Relaxed structures from a DFT study of these cases, among others:
- a bilayer of SnSSe (Se-Sn-S from the bottom) on ZrSe2 in AbC AcB stacking; sites lettered from the bottom, anions in capitals, strained to a common lattice
- a bilayer of SnSSe (Se-Sn-S from the bottom) on ZrSe2 in AbC BaC stacking; sites lettered from the bottom, anions in capitals, strained to a common lattice
- a bilayer of SnSSe (Se-Sn-S from the bottom) on ZrSe2 midway between AbC AcB and AbC BaC stacking; sites lettered from the bottom, anions in capitals, strained to a common lattice
- a bilayer of SnSSe (Se-Sn-S from the bottom) on ZrSe2 in AbC CbA stacking; sites lettered from the bottom, anions in capitals, strained to a common lattice
- a bilayer of SnSSe (Se-Sn-S from the bottom) on ZrSe2 sliding from AbC AcB to AbC BaC stacking; sites lettered from the bottom, anions in capitals, strained to a common lattice
- a bilayer of SnSSe (Se-Sn-S from the bottom) on ZrSe2 with its upper layer shifted 1/6 of the cell's long diagonal from AbC CbA stacking; sites lettered from the bottom, anions in capitals, strained to a common lattice
- a bilayer of SnSSe (Se-Sn-S from the bottom) on ZrSe2 with its upper layer shifted 5/12 of the cell's long diagonal from AbC CbA stacking; sites lettered from the bottom, anions in capitals, strained to a common lattice
- a bilayer of SnSSe (Se-Sn-S from the bottom) on ZrSe2 with its upper layer shifted 7/12 of the cell's long diagonal from AbC CbA stacking; sites lettered from the bottom, anions in capitals, strained to a common lattice

They can include metastable forms, forms that only their symmetry keeps from distorting, and reference structures, such as a clean host or a free molecule. Many lattices were held, and may come from another functional.

A free-standing sheet (1 S, 3 Se, 1 Sn and 1 Zr atoms), relaxed in r2SCAN+rVV10:
6
Lattice="3.2585 -1.8813 0 3.2585 1.8813 0 0 0 24" pbc="T T F"
Se 0 0 7.03
Zr 2.172 0 8.611
Se 4.345 0 10.192
Se 4.345 0 13.939
Sn 2.172 0 15.533
S 0 0 16.971

A free-standing sheet (1 S, 3 Se, 1 Sn and 1 Zr atoms), relaxed in r2SCAN+rVV10 with the layers' lateral shift held:
6
Lattice="3.2585 -1.8813 0 3.2585 1.8813 0 0 0 24" pbc="T T F"
Se 0 0 7.16
Zr 2.176 0 8.741
Se 4.34 0 10.322
Se 5.439 0 13.809
Sn 3.255 0 15.403
S 1.081 0 16.841

A free-standing sheet (1 S, 3 Se, 1 Sn and 1 Zr atoms), relaxed in r2SCAN+rVV10:
6
Lattice="3.2585 -1.8813 0 3.2585 1.8813 0 0 0 24" pbc="T T F"
Se 0 0 7.346
Zr 2.172 0 8.928
Se 4.345 0 10.51
Se 0 0 13.623
Sn 4.345 0 15.216
S 2.172 0 16.653

A free-standing sheet (1 S, 3 Se, 1 Sn and 1 Zr atoms), relaxed in r2SCAN+rVV10 with the layers' lateral shift held:
6
Lattice="3.2585 -1.8813 0 3.2585 1.8813 0 0 0 24" pbc="T T F"
Se 6.516 0 7.31
Zr 2.172 0 8.891
Se 4.346 0 10.473
Se 0.542 0 13.66
Sn 4.888 0 15.253
S 2.716 0 16.69

A free-standing sheet (1 S, 3 Se, 1 Sn and 1 Zr atoms), relaxed in r2SCAN+rVV10 with the layers' lateral shift held:
6
Lattice="3.2585 -1.8813 0 3.2585 1.8813 0 0 0 24" pbc="T T F"
Se -0.001 0 7.271
Zr 2.173 0 8.852
Se 4.345 0 10.434
Se 1.089 0 13.698
Sn 5.43 0 15.291
S 3.257 0 16.73

A free-standing sheet (1 S, 3 Se, 1 Sn and 1 Zr atoms), relaxed in r2SCAN+rVV10 with the layers' lateral shift held:
6
Lattice="3.2585 -1.8813 0 3.2585 1.8813 0 0 0 24" pbc="T T F"
Se 0 0 7.276
Zr 2.174 0 8.857
Se 4.343 0 10.439
Se 1.634 0 13.694
Sn 5.972 0 15.287
S 3.798 0 16.725

A free-standing sheet (1 S, 3 Se, 1 Sn and 1 Zr atoms), relaxed in r2SCAN+rVV10:
6
Lattice="3.2585 -1.8813 0 3.2585 1.8813 0 0 0 24" pbc="T T F"
Se 0 0 7.296
Zr 2.172 0 8.876
Se 4.345 0 10.459
Se 2.172 0 13.674
Sn 0 0 15.266
S 4.345 0 16.705

A free-standing sheet (1 S, 3 Se, 1 Sn and 1 Zr atoms), relaxed in r2SCAN+rVV10 with the layers' lateral shift held:
6
Lattice="3.2585 -1.8813 0 3.2585 1.8813 0 0 0 24" pbc="T T F"
Se 0 0 7.153
Zr 2.168 0 8.734
Se 4.349 0 10.315
Se 3.249 0 13.817
Sn 1.089 0 15.41
S 5.437 0 16.849

A free-standing sheet (1 S, 3 Se, 1 Sn and 1 Zr atoms), relaxed in rev-vdW-DF2:
6
Lattice="3.259 -1.8816 0 3.259 1.8816 0 0 0 24" pbc="T T F"
Se 0 0 7.051
Zr 2.173 0 8.643
Se 4.345 0 10.237
Se 4.345 0 13.858
Sn 2.173 0 15.485
S 0 0 16.951

A free-standing sheet (1 S, 3 Se, 1 Sn and 1 Zr atoms), relaxed in rev-vdW-DF2 with the layers' lateral shift held:
6
Lattice="3.259 -1.8816 0 3.259 1.8816 0 0 0 24" pbc="T T F"
Se 0 0 7.18
Zr 2.178 0 8.773
Se 4.341 0 10.367
Se 5.442 0 13.728
Sn 3.255 0 15.356
S 1.079 0 16.821

A free-standing sheet (1 S, 3 Se, 1 Sn and 1 Zr atoms), relaxed in rev-vdW-DF2:
6
Lattice="3.259 -1.8816 0 3.259 1.8816 0 0 0 24" pbc="T T F"
Se 0 0 7.363
Zr 2.173 0 8.957
Se 4.345 0 10.553
Se 0 0 13.546
Sn 4.345 0 15.172
S 2.173 0 16.635

A free-standing sheet (1 S, 3 Se, 1 Sn and 1 Zr atoms), relaxed in rev-vdW-DF2 with the layers' lateral shift held:
6
Lattice="3.259 -1.8816 0 3.259 1.8816 0 0 0 24" pbc="T T F"
Se 6.517 0 7.327
Zr 2.173 0 8.921
Se 4.346 0 10.516
Se 0.541 0 13.582
Sn 4.889 0 15.208
S 2.717 0 16.672

A free-standing sheet (1 S, 3 Se, 1 Sn and 1 Zr atoms), relaxed in rev-vdW-DF2 with the layers' lateral shift held:
6
Lattice="3.259 -1.8816 0 3.259 1.8816 0 0 0 24" pbc="T T F"
Se 6.517 0 7.288
Zr 2.175 0 8.881
Se 4.345 0 10.476
Se 1.09 0 13.621
Sn 5.431 0 15.247
S 3.256 0 16.712

A free-standing sheet (1 S, 3 Se, 1 Sn and 1 Zr atoms), relaxed in rev-vdW-DF2 with the layers' lateral shift held:
6
Lattice="3.259 -1.8816 0 3.259 1.8816 0 0 0 24" pbc="T T F"
Se 6.517 0 7.291
Zr 2.176 0 8.884
Se 4.343 0 10.479
Se 1.635 0 13.618
Sn 5.973 0 15.244
S 3.798 0 16.709

A free-standing sheet (1 S, 3 Se, 1 Sn and 1 Zr atoms), relaxed in rev-vdW-DF2:
6
Lattice="3.259 -1.8816 0 3.259 1.8816 0 0 0 24" pbc="T T F"
Se 0 0 7.306
Zr 2.173 0 8.899
Se 4.345 0 10.495
Se 2.173 0 13.603
Sn 0 0 15.228
S 4.345 0 16.694

A free-standing sheet (1 S, 3 Se, 1 Sn and 1 Zr atoms), relaxed in rev-vdW-DF2 with the layers' lateral shift held:
6
Lattice="3.259 -1.8816 0 3.259 1.8816 0 0 0 24" pbc="T T F"
Se 0.001 0 7.171
Zr 2.166 0 8.764
Se 4.351 0 10.358
Se 3.246 0 13.737
Sn 1.09 0 15.364
S 5.441 0 16.83

A free-standing sheet (1 S, 3 Se, 1 Sn and 1 Zr atoms), relaxed in optB86b-vdW:
6
Lattice="3.2535 -1.8784 0 3.2535 1.8784 0 0 0 24" pbc="T T F"
Se 0 0 7.047
Zr 2.169 0 8.642
Se 4.338 0 10.238
Se 4.338 0 13.862
Sn 2.169 0 15.489
S 0 0 16.955

A free-standing sheet (1 S, 3 Se, 1 Sn and 1 Zr atoms), relaxed in optB86b-vdW with the layers' lateral shift held:
6
Lattice="3.2535 -1.8784 0 3.2535 1.8784 0 0 0 24" pbc="T T F"
Se 0 0 7.175
Zr 2.174 0 8.771
Se 4.333 0 10.367
Se 5.433 0 13.733
Sn 3.25 0 15.36
S 1.078 0 16.826

A free-standing sheet (1 S, 3 Se, 1 Sn and 1 Zr atoms), relaxed in optB86b-vdW:
6
Lattice="3.2535 -1.8784 0 3.2535 1.8784 0 0 0 24" pbc="T T F"
Se 0 0 7.358
Zr 2.169 0 8.955
Se 4.338 0 10.553
Se 0 0 13.551
Sn 4.338 0 15.176
S 2.169 0 16.64

A free-standing sheet (1 S, 3 Se, 1 Sn and 1 Zr atoms), relaxed in optB86b-vdW with the layers' lateral shift held:
6
Lattice="3.2535 -1.8784 0 3.2535 1.8784 0 0 0 24" pbc="T T F"
Se 6.506 0 7.321
Zr 2.169 0 8.918
Se 4.339 0 10.515
Se 0.54 0 13.588
Sn 4.881 0 15.214
S 2.712 0 16.678

A free-standing sheet (1 S, 3 Se, 1 Sn and 1 Zr atoms), relaxed in optB86b-vdW with the layers' lateral shift held:
6
Lattice="3.2535 -1.8784 0 3.2535 1.8784 0 0 0 24" pbc="T T F"
Se 6.506 0 7.283
Zr 2.171 0 8.879
Se 4.337 0 10.476
Se 1.088 0 13.626
Sn 5.422 0 15.252
S 3.251 0 16.717

A free-standing sheet (1 S, 3 Se, 1 Sn and 1 Zr atoms), relaxed in optB86b-vdW with the layers' lateral shift held:
6
Lattice="3.2535 -1.8784 0 3.2535 1.8784 0 0 0 24" pbc="T T F"
Se 6.506 0 7.286
Zr 2.173 0 8.881
Se 4.336 0 10.479
Se 1.632 0 13.623
Sn 5.963 0 15.249
S 3.792 0 16.715

A free-standing sheet (1 S, 3 Se, 1 Sn and 1 Zr atoms), relaxed in optB86b-vdW:
6
Lattice="3.2535 -1.8784 0 3.2535 1.8784 0 0 0 24" pbc="T T F"
Se 0 0 7.301
Zr 2.169 0 8.896
Se 4.338 0 10.495
Se 2.169 0 13.608
Sn 0 0 15.234
S 4.338 0 16.7

A free-standing sheet (1 S, 3 Se, 1 Sn and 1 Zr atoms), relaxed in optB86b-vdW with the layers' lateral shift held:
6
Lattice="3.2535 -1.8784 0 3.2535 1.8784 0 0 0 24" pbc="T T F"
Se 0.001 0 7.166
Zr 2.162 0 8.762
Se 4.344 0 10.358
Se 3.241 0 13.742
Sn 1.088 0 15.369
S 5.431 0 16.835

A free-standing sheet (1 S, 3 Se, 1 Sn and 1 Zr atoms), relaxed in LDA:
6
Lattice="3.2064 -1.8512 0 3.2064 1.8512 0 0 0 24" pbc="T T F"
Se 0 0 7.143
Zr 2.138 0 8.72
Se 4.275 0 10.3
Se 4.275 0 13.804
Sn 2.138 0 15.411
S 0 0 16.86

A free-standing sheet (1 S, 3 Se, 1 Sn and 1 Zr atoms), relaxed in LDA with the layers' lateral shift held:
6
Lattice="3.2064 -1.8512 0 3.2064 1.8512 0 0 0 24" pbc="T T F"
Se 6.412 0 7.279
Zr 2.142 0 8.857
Se 4.272 0 10.437
Se 5.354 0 13.667
Sn 3.203 0 15.275
S 1.063 0 16.723

A free-standing sheet (1 S, 3 Se, 1 Sn and 1 Zr atoms), relaxed in LDA:
6
Lattice="3.2064 -1.8512 0 3.2064 1.8512 0 0 0 24" pbc="T T F"
Se 0 0 7.482
Zr 2.138 0 9.06
Se 4.275 0 10.644
Se 0 0 13.464
Sn 4.275 0 15.071
S 2.138 0 16.516

A free-standing sheet (1 S, 3 Se, 1 Sn and 1 Zr atoms), relaxed in LDA with the layers' lateral shift held:
6
Lattice="3.2064 -1.8512 0 3.2064 1.8512 0 0 0 24" pbc="T T F"
Se 6.411 0 7.443
Zr 2.14 0 9.021
Se 4.275 0 10.604
Se 0.533 0 13.503
Sn 4.811 0 15.11
S 2.672 0 16.556

A free-standing sheet (1 S, 3 Se, 1 Sn and 1 Zr atoms), relaxed in LDA with the layers' lateral shift held:
6
Lattice="3.2064 -1.8512 0 3.2064 1.8512 0 0 0 24" pbc="T T F"
Se 6.41 0 7.398
Zr 2.142 0 8.975
Se 4.274 0 10.558
Se 1.073 0 13.548
Sn 5.343 0 15.156
S 3.203 0 16.603

A free-standing sheet (1 S, 3 Se, 1 Sn and 1 Zr atoms), relaxed in LDA with the layers' lateral shift held:
6
Lattice="3.2064 -1.8512 0 3.2064 1.8512 0 0 0 24" pbc="T T F"
Se 6.411 0 7.394
Zr 2.142 0 8.97
Se 4.273 0 10.554
Se 1.609 0 13.553
Sn 5.877 0 15.159
S 3.736 0 16.607

A free-standing sheet (1 S, 3 Se, 1 Sn and 1 Zr atoms), relaxed in LDA:
6
Lattice="3.2064 -1.8512 0 3.2064 1.8512 0 0 0 24" pbc="T T F"
Se 0 0 7.407
Zr 2.138 0 8.983
Se 4.275 0 10.568
Se 2.138 0 13.54
Sn 0 0 15.146
S 4.275 0 16.594

A free-standing sheet (1 S, 3 Se, 1 Sn and 1 Zr atoms), relaxed in LDA with the layers' lateral shift held:
6
Lattice="3.2064 -1.8512 0 3.2064 1.8512 0 0 0 24" pbc="T T F"
Se 0.002 0 7.267
Zr 2.131 0 8.844
Se 4.279 0 10.425
Se 3.195 0 13.679
Sn 1.072 0 15.287
S 5.352 0 16.735

A free-standing sheet (1 S, 3 Se, 1 Sn and 1 Zr atoms), relaxed in r2SCAN+rVV10 with the layers' lateral shift held:
6
Lattice="3.2585 -1.8813 0 3.2585 1.8813 0 0 0 24" pbc="T T F"
Se 3.258 1.88 7.225
Zr 2.173 -0.003 8.806
Se 4.344 0.004 10.388
Se 1.088 0.46 13.744
Sn 5.43 0.473 15.337
S 3.257 0.477 16.775
